DFT results

compound & system & method & remark & result \\
\hline
zinc blende ZnO with Mg on 33.3% of the cation sites & stress-free, one quasi-random Zn32Mg16O48 cell & r2SCAN+rVV10 & not checked against measurements & unit-cell parameter a 4.541 Å \\
OH-terminated amorphous HfO2 (6.7 OH nm⁻²) & (cyclopentadienyl)tris(dimethylamido)hafnium adsorbed on a full inhibitor layer of methanesulfonic acid (bound by MeSO3H + OH* → CH3SO3* + H2O; 4.2 per nm²), slab cell with a surface area of 1.19 nm² & optB88-vdW//r2SCAN+rVV10 & not checked against measurements; one patch of a glass that a learned potential made & E_ads of the molecule (negative = bound) -0.99 eV \\
gaseous YCl3(NHMe2)⁻ & doublet, anion of: trichloro(dimethylamine)yttrium & ωB97X-D3(BJ) & - & θ_max(Cl–Y–N) 174 degrees \\
LiF (100) surface & reaction Li(CO)* + F* → Li vacancy + LiF(CO)(g) at a top Li atom (originally bonded to 5 F), A = 1.18 nm² per surface cell & HSE06-D3(BJ)//r2SCAN+rVV10 & not checked against measurements & E_des(etch product) 4.07 eV \\
an interstitial O2 molecule in amorphous In-Ga-Zn oxide (In:Ga:Zn = 1:4:1) & at a site beside a void where it rests at charge 0 as a triplet O2 molecule, with O bonded to Zn at 2.44 Å, and O bonded to no metal & DD-PBE0 & a learned potential made the glass; not checked against measurements, and a related check on crystals missed; one site in one model & effective correlation energy U_eff -0.63 eV \\
*COH → *CO + *H on CoSi2(111) (Si-terminated) & - & harmonic transition-state theory on optB88-vdW//rev-vdW-DF2 & the same calculation in rev-vdW-DF2 missed its lab check on barriers & log10 of the forward rate constant in s⁻¹ at 200 °C 8.8; log10 of the forward rate constant in s⁻¹ at 300 °C 9.6; log10 of the forward rate constant in s⁻¹ at 400 °C 10.1; log10 of the backward rate constant in site⁻¹ s⁻¹ at 300 °C and unit coverages -3.9 \\
Gd-doped tetragonal (P42/nmc) Hf0.5Zr0.5O2 with Gd on 6.25% of cation sites and compensating vacancies on 1.56% of O sites & -3% biaxial strain relative to the polar phase's (001) plane, lowest-energy orientation for this phase, one Hf15Zr15Gd2O63 SQS cell & LDA & not checked against measurements & minimum pseudocubic lattice parameter 4.865 Å; intermediate edge length of the pseudocubic cell 5.056 Å; longest pseudocubic axis 5.145 Å \\
low-density a-InGaZnO4 model with ρ = 5.24 g·cm⁻³ & Zn atom (bonded to 5 O at 2.00 to 2.27 Å) (the lower in coupling of 2 such), non-defective cell, melt-quench realization 6 & HSE06 on r2SCAN geometries & such values missed their lab check; a learned potential made the glass & QCC C_Q for Zn-67 -10.8 MHz \\
amorphous In-Ga-Zn oxide (In:Ga:Zn = 1:3:2) & In atom (neighbours O at 2.02, 2.05, 2.07 and 2.08 Å; H at 2.25 Å; nearest metal Zn at 2.88 Å; 2.25 Å from the defect) at interstitial H (charge 0; as H on metal; nearest metals In at 2.2 Å, Ga at 2.7 Å, Ga at 2.9 Å, Zn at 3.0 Å and Zn at 3.0 Å) & HSE06 on r2SCAN geometries & a learned potential made the glass; this method's Ga and In couplings were 30 to 70% too small in two measured radicals; the isotropic part lacks core polarization; this form is never the stable one in HSE06 & Fermi contact term for ¹¹⁵In -333 MHz; ¹¹⁵In HFCC (smallest-magnitude principal component) -314 MHz; second-strongest principal hyperfine coupling to the indium-115 nucleus -343 MHz; ¹¹⁵In HFCC (largest-magnitude principal component) -343 MHz \\
gaseous MoO2I & name: iododioxomolybdenum & B2GP-PLYP-D3(BJ)//ωB97X-D3(BJ) & not checked against measurements & VIE 8.80 eV; IE_ad 8.66 eV; adiabatic electron affinity (EA_a) 2.45 eV \\
α-cristobalite SiO2(101) with 4.9 single silanols per nm² & ordered monolayer of the aminosilane C16H34F3NSi (O-H* + R-SiMe2(NMe2) → O-SiMe2R* + HNMe2, R = 12,12,12-trifluorododecyl), 2.45 molecules per nm², 2 per cell & rev-vdW-DF2 & not checked against measurements & average reaction energy per adsorbate (uncoated surface and gas as reference, negative = favourable) -1.66 eV; area-normalised energy of reaction between the uncoated substrate and the vapour (negative when exothermic) -4.1 eV/nm² \\
bare Ge(100), with buckled dimers (p(2×2)) & surface Ge atom (bonded to 4 Ge; 1.6 Å below the surface's top heavy atom; one of 8 alike) & r2SCAN ΔSCF on r2SCAN+rVV10 geometries & a 3p hole stands in for the 3d one & Ge 3d5/2 core-electron binding energy (CEBE) relative to vacuum after calibration to a single measured line 33.65 eV; binding energy offset of the germanium 3d5/2 photoemission peak from the substrate's own peak -0.15 eV; initial-state Ge 3d5/2 chemical shift referenced to the substrate signal -0.11 eV; final-state (screening) contribution to the Ge 3d5/2 binding energy shift from the substrate line -0.04 eV \\
*H2O → *OH + *H on TaSi2(10-12) (Si-terminated) & - & optB88-vdW//rev-vdW-DF2 & the same calculation in rev-vdW-DF2 missed its lab check; the surface itself rearranges & intrinsic activation energy of the surface step, from the adsorbed reactant 0.37 eV; E_TS − E(gas-phase reactant) -0.07 eV \\
Si(110) surface with all other surface sites capped by H & reaction CH3* + H* → CH4(g) (recombinative desorption) at two bonded surface atoms (Ge-CH3 and Ge-H), lateral cell area of 1.25 nm² & HSE06-D3(BJ)//r2SCAN+rVV10 with a CCSD(T) cluster correction & not checked against measurements & ΔE to the non-interacting products (reaction energy) 1.17 eV; reaction energy with products still adsorbed 0.99 eV; desorption energy E_des (gaseous product) 0.18 eV \\
Cu atom inserted into amorphous LaAlO3 & mean of per-cell minimum-energy sites & r²SCAN & not checked against measurements; a learned potential made the glass & ε(+/2+) − E_v 1.34 eV; ε(-/+) − E_v 3.23 eV \\
Pca2_1 Hf0.5Zr0.5O2:Y with 6.25% Y on the cation sublattice and 1.56% compensating plus 3.12% uncompensated V_O on the O sublattice & σ = 0, Hf15Zr15Y2O61 SQS (one configuration), homogeneous P reversal through P4_2/nmc & GGA-PBEsol & not checked against measurements & switching barrier E_b 42.5 meV per formula unit; reaction energy of polarization switching, E_final − E_initial, without dopant rearrangement 19.8 meV per formula unit; ½ΔP on switching, c-axis component 48.9 μC/cm2 \\